Computed values

formula, case, theory, remark, result
bond scission in (CH₃)₂NNH₂* to give N(CH₃)₂* and NH₂* on Mo(110) with a pre-existing NH adlayer of density 10.7 nm⁻², A = 1.12 nm², harmonic transition-state theory on optB88-vdW//rev-vdW-DF2, "the same calculation in rev-vdW-DF2 missed its lab check on clean surfaces' barriers; any barrier to entering the layer is left out; may be too fast, as any rise to the separated fragments isn't counted; further bonds break past the saddle", "log10 of the reaction probability per collision from the gas (300 °C, if the layer doesn't block it) -3.3"
reaction Rh(C2H4)2(Cp)* → Rh(C2H4)(Cp)* + C2H4* on Rh(100), -, harmonic transition-state theory on r2SCAN+rVV10//rev-vdW-DF2, the same calculation in rev-vdW-DF2 missed its lab check on barriers; an earlier saddle may be higher, log10 of the reaction probability per collision from the gas (300 °C) 0.0
reaction Ru(dmpd)2* → Ru(dmpd)* + dmpd* on Ru(10-15) precovered with 1.2 dmpd per nm², "1.69 nm² cell, dmpd: 2,4-dimethylpentadienyl", harmonic transition-state theory on rev-vdW-DF2, "this method missed its lab check on clean surfaces' barriers; a lower path may have been missed; the saddle is mainly another motion than the bond's breaking; may be too fast, as any rise to the separated fragments isn't counted; DFT didn't follow the whole path", "log10 of the reaction probability per collision from the gas (300 °C, if the layer doesn't block it) 0.0"
reaction Ir(hfac)(CO)2* → Ir(CO)2* + hfac* on Ir(111) precovered with 7.4 Si per nm², "1.61 nm² cell, hfac: hexafluoroacetylacetonate", harmonic transition-state theory on r2SCAN+rVV10//rev-vdW-DF2, "the same calculation in rev-vdW-DF2 missed its lab check on clean surfaces' barriers; only an estimate, as no saddle converged; may be too fast, as any rise to the separated fragments isn't counted", log10 of the reaction probability per collision from the gas (300 °C) 0.0